## triclinic NiAg2Cu2Ir2 intermetallic (P1), Cm-ordered, unlike-pair fraction 46%
DFT-r2SCAN results
total energy with respect to the Cm configuration with 82% unlike-atom pairs: -95.47 meV per atom